Within rev-vdW-DF2, Ru(chd)(CO)2 adsorbed on Ru(10-15) (chd: 1,3-cyclohexadiene) (remark: some starts fell apart, so it may be short-lived) is found to have a shortest bond between an Ru atom of the adsorbate and an Ru atom of the surface of 2.56 Å, a minimum adsorbate–surface C–Ru distance of 2.00 Å, a minimum adsorbate–surface O–Ru distance of 2.34 Å, a length of the longest Ru-C bond within the adsorbed species of 2.53 Å, a d_max(C-C) within the adsorbate of 1.53 Å and a length of the longest C-O bond within the adsorbed species of 1.23 Å.